Within optB86b-vdW, Mg<sub>20</sub>NiRh<sub>15</sub>Bi<sub>4</sub> (I4mm, No. 107) is found to have a N(E) within ~0.4 eV of E<sub>F</sub> of 0.529 states/eV per atom.